With DFT-PBE, we obtain for HoCo2B2 (I4/mmm) a bulk modulus B of 146 GPa.

Calculations on Cr<sub>2</sub>OF<sub>5</sub> (No. 43) with r2SCAN+rVV10 yield a volume per atom of 12.6 Å³/atom.

Calculations on RbCo<sub>2</sub>TeO<sub>6</sub> (No. 40) with r2SCAN+rVV10 yield a ΔE<sub>f</sub> of -1.40 eV atom⁻¹.

With DFT-r2SCAN, we obtain for Ca13Ni2Pb2 (I4/mmm) a volume per atom of 32.0 Å³/atom.